At the DFT (r2SCAN) level, the Si_3≡Si• defect near the interface of SiO₂ on Si-strained Si₀.₇₅Ge₀.₂₅(001) (0.8 Å into the Si0.75Ge0.25 from interface 2, total charge +1, reaction: Si-H + H on an anion → bare Si + H2) (remark: one path at one site in one model; the H2 is bound to the site; the same calculation in HSE06 missed its lab check) shows an E_TS relative to isolated DB⁰ + H₂(g) + h⁺ at the Si₀.₇₅Ge₀.₂₅ VBM of 0.84 eV and a final-state energy relative to the isolated neutral dangling bond, gas-phase H₂ and a hole at the Si₀.₇₅Ge₀.₂₅ VBM of 0.61 eV.